DFT results

| formula | symmetry | system | theory | remark | result |
|---|---|---|---|---|---|
| CoNi | Pmma | (011) face | DFT (r2SCAN) | - | surface formation energy 2.41 J/m^2 |
| BaPb7Zr7TcO24 | R3 | - | DFT (r2SCAN) | - | average volume per atom 14.3 Å³/atom |
| Zn3Te2Se | Cc | - | r2SCAN+rVV10 | - | calculated energy band gap 1.72 eV |
| Sn6SiO8 | F-43m | - | DFT (r2SCAN) | - | bulk modulus B 42 GPa |
| BiHfS3Cl | Pnma | - | r2SCAN+rVV10 | - | density 5.53 g cm⁻³; E_coh 4.55 eV per atom |
| YCo2Si2 | I4/mmm | - | DFT (r2SCAN) | - | average formation energy E_f for a vacancy set 2.40 eV |
| RaTa18Mo16As4 | P4/mmm | - | r2SCAN+rVV10 | - | formation enthalpy -0.30 eV per atom |
| NaAlGe | P4/nmm | - | DFT (r2SCAN) | - | average surface energy of the equilibrium crystal shape 0.44 J/m^2; area fraction of the dominant facet family in the Wulff shape 45 %; flatness of the crystal's equilibrium form 2.23; Wulff shape elongation 1; Wulff crystal sphericity 0.84; formation energy at a particle size of 5 nm -0.178 eV per atom |
| MnAl2 | C2/c | - | DFT (r2SCAN) | - | largest atom-resolved magnetic moment 2.85 Bohr magnetons; magnetisation μ0M 0.00 T; unsigned degree of spin polarisation at EF 0.00 %; ferromagnetic stabilization energy relative to the lowest competing magnetic order -106 meV per magnetic atom |
| titanium monoboride (TiB) | Immm | - | DFT (r2SCAN) | - | average surface energy of the equilibrium crystal shape 2.67 J/m^2; area fraction of the dominant facet family in the Wulff shape 31 %; flatness of the crystal's equilibrium form 1.22; Wulff shape elongation 1.02; Wulff crystal sphericity 0.91; formation energy at a particle size of 5 nm -0.561 eV per atom |
| ZnFe2(AsO3)2(OH)2 | C2/m | - | r2SCAN+U | - | shear elastic modulus 22 GPa; Young's modulus of elasticity 57 GPa |
| LaAg5In | Pnma | H at an interstitial site | DFT (r2SCAN) | - | binding energy of an extra hydrogen atom to the host lattice -0.18 eV; relaxation volume Ω_rel of an interstitial hydrogen atom 3.0 Å³; M_tot(host cell + one H atom) − M_tot(host cell) 0.00 Bohr magnetons |
| Mg3NiV4P16O48 | P2 | (001) face | r2SCAN+U | may be polar | surface formation energy 0.93 J/m^2 |
| nickel niobate (NiNb2O6) | P42/mnm | (100) face | r2SCAN+U | - | surface formation energy 1.09 J/m^2 |
| Sr2BiScO6 | P21/c | - | hybrid DFT (HSE06) | - | calculated energy band gap 3.72 eV |
| Li6O(AsO4)Cl | F-43m | (111) face | DFT (r2SCAN) | may be polar | surface formation energy 0.83 J/m^2 |
| YbGa7Al7SiAs16 | C2 | - | hybrid DFT (HSE06) | - | net magnetization 0.00 μB/atom |
| LaIrO3 | Pnma | - | DFT (r2SCAN) | - | r2SCAN full-QHA average linear CTE at 300 K 6.5 ×10⁻⁶ K⁻¹; r²SCAN fraction of the positive part of CTE(300 K) compensated by modes with γi < 0 0.00 % |
| Fe10Pd17Al3 | Cmmm | - | DFT (r2SCAN) | - | average volume per atom 14.0 Å³/atom |
| Ba3BeO3(O2) | P21 | - | DFT (PBEsol) | - | shear elastic modulus 23 GPa; Young's modulus of elasticity 60 GPa |
| CuGeAsS | Pca21 | - | DFT (r2SCAN) | - | net magnetization 0.00 μB/atom |
| Hf2Mo3N6 | P63/mcm | - | DFT (r2SCAN) | - | bulk modulus B 274 GPa |
| InTi3N2 | P63/mmc | dilute O solute | DFT (r2SCAN) | - | solution energy of O on the N site -4.40 eV; heat of solution of oxygen on the nitrogen sublattice at the solubility limit 0.53 eV; misfit volume of substitutional oxygen on the nitrogen sublattice -0.3 Å³ |
| CsLi2TlTiO4 | Ima2 | - | r2SCAN+rVV10 | with most of the surface rearranged | average surface energy of the equilibrium crystal shape 0.35 J/m^2; area fraction of the dominant facet family in the Wulff shape 43 %; flatness of the crystal's equilibrium form 1.6; formation energy at a particle size of 5 nm -2.192 eV per atom |
| O1-cobalt dioxide | - | - | r2SCAN+U | - | calculated energy band gap 1.37 eV |
| Cs2Sr3Ti4O11F2 | Fmm2 | (100) face | r2SCAN+rVV10 | - | ionization potential 2.85 eV |
| Cs2Hf4Ta2N9 | C2/m | - | r2SCAN+rVV10 | - | bulk modulus B 118 GPa |
| ThB4O8 | C2/c | - | r2SCAN, at 300 K with vibrations | - | mean atomic volume at T = 300 K (r²SCAN, lattice vibrations included) 8.77 Å³/atom |
| Ca2MoTc2O12 | C2/c | - | DFT (r2SCAN) | - | shear elastic modulus 25 GPa; Young's modulus of elasticity 62 GPa |
| Cs12Ag5BiCuTa5Te24 | F222 | - | DFT (r2SCAN) | - | calculated energy band gap 0.36 eV |
| ScAl2Se4 | R-3m | - | vdW-DF-cx | - | average volume per atom 23.8 Å³/atom |
| Ni6OsPt8Zn | I4/mmm | (111) face | DFT (r2SCAN) | - | H2O adsorption energy ΔE_ads in the molecular state from r2SCAN -0.61 eV |